Within DFT-HSE06, orthorhombic Sc₂GaP in Cmcm (+1% equibiaxial strain in (001)) is found to have a calculated bandgap energy of 0.00 eV.

Ba2AuSb in Fm-3m was studied in DFT-HSE06, where its calculated bandgap energy equals 1.01 eV.

In the lab, unstrained TiO2 (brookite, Pbca) shows a band gap of 3.0 eV. brookite (titania) (+1.6% uniaxial deformation along [001], cell otherwise fixed) was studied in DFT-HSE06, where its calculated bandgap energy equals 3.90 eV.

Within DFT-PBEsol, InAl2N3 in I-4m2 (at 10 GPa) is found to have a calculated bandgap energy of 1.97 eV.

Within DFT-r2SCAN, orthorhombic ordered Ga₀.₆₂₅Al₀.₃₇₅Sb₀.₅As₀.₅ in Amm2 (-1.5% [100] uniaxial strain) is found to have a calculated bandgap energy of 0.52 eV.

rhombohedral Pb₃Sn₂S₄Se in R3m (-1.6% equibiaxial strain in (0001)) was studied in HLE17, where its calculated bandgap energy equals 0.60 eV.

Within DFT-PBEsol, Mg2Sc2MoWO8 in C2/m (remark: not the ground state; doubtful: the cells may be in different spin or electronic states, so their differences needn't come from the stated change) is found to have a calculated bandgap energy of 0.00 eV.

Measurements on unstrained ZnTiO3 (R-3) find a band gap of 3.06 eV. ecandrewsite (zinc metatitanate) (+1.5% [0001] uniaxial strain) was studied in DFT-HSE06, where its calculated bandgap energy equals 4.76 eV.

tetragonal SrAg₂Te₂ in I4/mmm was studied in DFT-HSE06, where its calculated bandgap energy equals 1.27 eV.

Within r²SCAN-L, rhombohedral Pb₄HgSe₂Te₃ in R3m is found to have a calculated bandgap energy of 0.65 eV.

HfZr2C3 in P3m1 (+0.8% biaxial strain in the (0001) plane) was studied in rSCAN, where its calculated bandgap energy equals 0.61 eV.

Ti2CrN in P-3m1 was studied in DFT-HSE06, where its calculated bandgap energy equals 0.00 eV.

rhombohedral CoNi₃ in R3̄m (+0.8% equibiaxial strain in (0001)) was studied in DFT-HSE06, where its calculated bandgap energy equals 0.00 eV.

monoclinic Ga₃AlPN₃ in Pm (-1.6% [100] uniaxial strain) was studied in DFT-PBEsol, where its calculated bandgap energy equals 0.00 eV.

Within DFT-PBEsol, monoclinic Ba₆SSe₃Te₂ in C2/m is found to have a calculated bandgap energy of 1.55 eV.

Within DFT-r2SCAN, tetragonal SrMg₂P₂ in I4/mmm is found to have a calculated bandgap energy of 1.03 eV.